DFT results

DFT-PBEsol predicts that TiPd2Sn in P4/mmm has a directionally averaged resistivity–mean free path product of 17.05 10⁻¹⁶ Ω m², a ρ0λ within the basal plane of 13.43 10⁻¹⁶ Ω m², a ρ0 × λ (∥ c) of 37.02 10⁻¹⁶ Ω m², a VRH Poisson's ratio of 0.383, a longitudinal wave velocity of the polycrystalline aggregate of 4.537 km/s and a polycrystalline shear wave velocity of 1.974 km/s.
DFT-HSE06 gives LaBiGa2O6 in Imm2 (constrained to the LaBiAl2O6 lattice) a calculated E_gap of 4.07 eV.